Simulation summary

| Crystal | Space group | Case | Theory | Remark | Result |
|---|---|---|---|---|---|
| Al₂CuNi₂ | R3m, rhombohedral | - | r2SCAN+rVV10 | - | DOS within ~0.4 eV of E_F 0.528 states/eV per atom |
| O₃SSi₂ | C2, monoclinic | - | PBEsol | - | enthalpy of formation -2.27 eV/atom |
| Ir₃Ni₅Si₈ | Cm, monoclinic | neutral Ni vacancy (next to 2 Ir, 2 Ni and 6 Si), 32-atom cell | r²SCAN | - | DOS within ~0.4 eV of E_F 0.237 states/eV per atom |
| BiPd₄SbSr₂ | C2/c, monoclinic | - | PET-OMat-S (machine-learned potential) | - | bulk modulus 42 GPa |
| Bi₆S₄Se₂Te₃ | Cm, monoclinic | - | GAM | - | electron effective mass 0.18 m0 |
| Na2TiNi2S4 | C2/m | (010) surface, 7.0 Å film | optB88-vdW | - | computed E_g 0.00 eV |
| chalcopyrite copper aluminum telluride | - | Pd-on-Al substitution, 1 in 8 | optB88-vdW | doubtful: it includes the strain energy of another functional's geometry | substitution energy 1.84 eV |
| Zr2NbIn | - | (110) film, about 12 Å thick, with Sn for the outermost In | r²SCAN | - | E_vac − E_F 4.32 eV |
| Fe2HfSi2 | Pbcm | - | PBEsol | - | volume per atom 12.7 Å^3/atom |
| MnC₆N₆H₈O₂ | C2/m, monoclinic | neutral O vacancy, 46-atom cell | HSE06 | - | computed largest eigenvalue gap in the neighborhood of the Fermi level 4.670 eV; computed E_gap (HOMO-LUMO) 4.670 eV; total spin magnetic moment of the cell 10 μ_B; maximum site-projected spin moment 4.579 μ_B |
| Ca₃Ga₃Ge₂Rh | P6̄2m, hexagonal | neutral Ge on the Ga site, 27-atom cell | r²SCAN | - | average outward displacement of the defect's nearest neighbors 0.003 Å; largest host-atom relaxation distance 0.060 Å |
| cubic potassium copper trifluoride | - | Cl-on-F substitution, 16.7% Cl | rVV10 | - | DOS within ~0.4 eV of E_F 0.319 states/eV per atom |
| 4H-germanium carbide | P6₃mc, hexagonal | neutral Ge vacancy (site 2 of 2), 32-atom cell | r²SCAN | - | maximum site-projected spin moment 0.437 μ_B |
| BeTe₈Zn₇ | Amm2, orthorhombic | Cd-on-Zn substitution (site 2 of 4), 1 in 14 | r²SCAN | - | substitution energy 0.05 eV |
| SnTeS4 | Pmn21 | sheet, 2 layers | rVV10 | - | direction-averaged hole mass m_h (harmonic mean) 0.636 m0 |
| TaNb2Ag6 | R-3m | - | PBEsol | - | isotropic aggregate V_P 4.791 km/s; aggregate shear-wave velocity V_S 2.503 km/s; Θ_D (elastic) 326.4 K |
| GaPdSc (112̄0) | P6̄m2, hexagonal | 10.9 Å film | r2SCAN+SOC | - | E_vac − E_F 4.36 eV |
| GeIr₂LaSi (100) | I4mm, tetragonal | 8.3 Å film | r²SCAN | - | specific surface energy 1.56 J/m² |
| IInTe | C2/m, monoclinic | neutral In on the Te site, 36-atom cell | r2SCAN+D3(BJ) | - | average outward displacement of the defect's nearest neighbors -0.122 Å; largest host-atom relaxation distance 1.101 Å |
| HfTeSe4 | C2/m | - | r2SCAN+D3(BJ) | - | direction-averaged hole mass m_h (harmonic mean) 0.185 m0 |
| Au₄Ta | C2/m, monoclinic | vanadium-on-Ta substitution, 1 in 6 | HSE06 | doubtful: it includes the strain energy of another functional's geometry | substitution energy -1.65 eV |
| Nb2Rh3Zn | P4/mmm | (110) surface, 6.1 Å film | HISS | doubtful: it includes the strain energy of another functional's geometry | specific surface energy 2.34 J/m² |
| MgPd₆Zn₅ | Cmmm, orthorhombic | neutral Zn vacancy (site 2 of 3), 36-atom cell | PBEsol | - | DOS within ~0.4 eV of E_F 0.230 states/eV per atom |
| rubidium ozonide (001) | P2₁/c, monoclinic | 11.2 Å film | r²SCAN | doubtful: it includes the strain energy of another functional's geometry | specific surface energy 0.14 J/m² |
| PbSSeSn | Cm, monoclinic | Te-on-Se substitution (next to 2 Pb and 3 Sn), 1 in 6 | LDA | doubtful: it includes the strain energy of another functional's geometry | substitution energy 0.55 eV |
| AsGaIn₂Sb₂ | I4̄m2, tetragonal | - | PBEsol | - | volume per atom 30.4 Å^3/atom |
| Al₆Cu₃Mn (112̄0) | P3m1, trigonal | 8.2 Å film | HSE12s | - | DOS within ~0.2 eV of E_F 0.241 states/eV per atom; maximum site-projected spin moment 4.323 μ_B |
| Cr3Si-type Mo₃Pt | - | - | AM05 | - | bulk modulus 297 GPa |
| AlMnNiRu (110) | F4̄3m, cubic | 6.2 Å film | SOGGA | - | E_vac − E_F 4.64 eV |
| Pd₇Ti (100) | I4/mmm, tetragonal | 9.7 Å film | MEAM (force field) | - | specific surface energy 2.06 J/m² |
| CaRhSi (100) | P4/nmm, tetragonal | 4.1 Å film | HISS | - | DOS within ~0.2 eV of E_F 0.759 states/eV per atom |
| Pt₃Se₅Te₃Zr | P3m1, trigonal | - | TM | - | DOS within ~0.4 eV of E_F 0.339 states/eV per atom |